[r²SCAN] zincblende GaSb, Er substituting for Ga (Er_Ga), charge-neutral defect, Er relaxed from the lattice site to an interstitial-like position next to a vacancy: distance from Er to Sb (the 3 nearest Sb among the neighbors of Er and of its starting site) = 2.93 Å, stretching force constant between Er and Sb (the 3 nearest Sb among the neighbors of Er and of its starting site) = 4.7 eV/Å², distance from Er to Ga (the 3 nearest Ga among the neighbors of Er and of its starting site) = 2.99 Å, stretching force constant between Er and Ga (the 3 nearest Ga among the neighbors of Er and of its starting site) = 2.5 eV/Å², distance from Er to Sb (the 4th to 6th nearest Sb among the neighbors of Er and of its starting site) = 3.28 Å, stretching force constant between Er and Sb (the 4th to 6th nearest Sb among the neighbors of Er and of its starting site) = 1.2 eV/Å²